First-principles data

At the HSE level, monoclinic Hf2O3S (space group P21/c) shows a calculated direct band gap of 3.12 eV.
According to r²SCAN, trigonal Ti2AgN (space group P-3m1) has an E_form of -1.02 eV atom⁻¹.
At the r²SCAN level, rhombohedral LuIn3O6 (space group R32) shows a shear modulus G of 69 GPa and a Young's modulus of 182 GPa.
According to GGA-PBEsol, orthorhombic Nd2Ni2Sn (space group Immm) has a cell volume per atom of 20.7 Å3/atom.
According to r²SCAN, monoclinic Sr2CeZrO6 (space group P21/c) has an E_form of -3.50 eV atom⁻¹.
According to r2SCAN+D4, trigonal Bi2Se (space group P-3m1) has a bulk elastic modulus of 34 GPa.
According to r²SCAN, the (21-30) surface of La3WO6Cl3 (space group P63/m) has a γ_surf of 0.60 J m⁻².
According to r2SCAN+rVV10, the (001) surface of KMgBi (space group P4/nmm) has a valence band maximum below the vacuum level of 2.34 eV.
According to r²SCAN, trigonal Cr3TiS6 (space group P-31c) has a crystallographic density D_x of 3.67 g cm⁻³, an energy relative to competing phases of 8 meV per atom and an atomisation energy per atom of 4.47 eV atom⁻¹.
According to the study of a defect (r2SCAN, against HSE06's band edges), interstitial Cu (Cu_i) in ferroelectric SrBi2Ta2O9 has a defect formation energy (DFE) with E_F at the center of the band gap, under defect-favoring growth conditions of 0.92 eV and an E_f(Cu_i) at E_F = E_VBM + E_g/2 with μ_Cu at its elemental value of 0.92 eV.
At the r²SCAN level, Ir5Zn2SiB2 (space group P4/mbm) shows a net magnetization of 0.00 μB/atom.
According to GGA-PBEsol, tetragonal CoNb2O3 (space group P4/mmm) has a shear modulus G of 118 GPa and a Young's modulus of 305 GPa.
At the r2SCAN+rVV10 level, triclinic KSbF5 (space group P1) shows a net magnetization of 0.00 μB/atom.
According to r²SCAN, orthorhombic ZrTi2N3 (space group Immm) has a bulk elastic modulus of 274 GPa.
According to r²SCAN, orthorhombic Mg7Ni3O10 (space group Fdd2) has a net magnetization of 0.10 μB/atom.
In experiments on Ca2Si (Pnma), the band gap is 0.9 eV (298 K). According to HSE, orthorhombic Ca2Si has a calculated direct band gap of 0.71 eV.
According to r2SCAN+rVV10, the (01-3) face of triclinic Ti16N17 (space group P-1) has a γ_surf of 1.80 J m⁻².
According to r2SCAN+rVV10, the (01-18) surface of CdSn2As2 (space group R-3m) has a WF of 4.33 eV.
According to HSE, monoclinic MnGaO3 (space group P21) has a cell volume per atom of 10.5 Å3/atom.
According to r²SCAN, the (31-2) face of monoclinic TaW3B4 (space group Cm) has a γ_surf of 2.70 J m⁻².
According to the study of doping limits (r2SCAN, against HSE06's band edges), trigonal Na2Li7As3 (space group P-3m1) has a p-type pinning level E_pin − E_VBM of -0.63 eV and an E_CBM − E_pin for n-type doping of 1.12 eV.
At the HSE level, monoclinic Tl9GaTi3O12 (space group P21) shows a calculated electronic band gap E_g with SOC included of 2.54 eV.
At the r²SCAN level, tetragonal TaMn2Al5 (space group I4/mmm) shows a cell volume per atom of 14.5 Å3/atom.
At the a hydrogen-like model (on r2SCAN's band mass) level, a Cl-for-S substitution (Cl_S) in trigonal Na2PbS2 (space group P-3) (remark: a hydrogen-like estimate) shows a dopant donor ionization energy E_C − E_D of 0.01 eV and an ionisation energy of the defect's deepest level with respect to the closer band edge of 0.01 eV.
At the r2SCAN+rVV10 level, the (0001) face of rhombohedral GaAlTe2 (space group R3m) shows a γ_surf of 0.12 J m⁻².
According to r²SCAN, CuMgBeAlS4 (space group P21/c) has a cell volume per atom of 18.9 Å3/atom.
At the r²SCAN level, MgFe2Ir2 (space group P4/nmm) shows a net magnetization of 1.61 μB/atom.
According to r²SCAN, cubic RuCu (space group Fd-3m) has a net magnetization of 0.41 μB/atom.
According to r²SCAN, cubic Ni3GeN (space group Pm-3m) has a net magnetization of 0.00 μB/atom.
At the r²SCAN level, monoclinic CrNb4V2SiO20 (space group P2) shows a cell volume per atom of 12.9 Å3/atom.
According to r2SCAN+U+rVV10, monoclinic Mn3O2(TeO3)2 (space group C2/c) has a crystallographic density D_x of 5.16 g cm⁻³ and an energy relative to competing phases of 44 meV per atom.
At the r2SCAN+rVV10, against HSE06's band edges level, interstitial H (H_i) in tetragonal MgCd3Te4 (space group I-42m) shows a depth of the donor charge transition level from the CBM of 0.90 eV, an acceptor ionization energy ΔE_A from the valence band edge of 1.12 eV, an ionisation energy of the defect's deepest level with respect to the closer band edge of 0.90 eV and a defect formation energy of interstitial hydrogen in the +1 charge state for E_F at the top of the valence band of 1.10 eV.